Calculated properties

formula, symmetry, theory, result
SnPbSTe, #31, GW (G₀W₀@PBE), calculated bandgap 0.45 eV
Ga₄AsN₃, #215, PET-OMAD-S (machine-learned potential), V/N 13.8 A^3/atom